Q: What does DFT-PBEsol give for BaAuO<sub>2</sub> (space group P6<sub>3</sub>/mmc) (+1.12% shear deformation between [0001] and [11-20])?
A: The computed bandgap is 0.00 eV.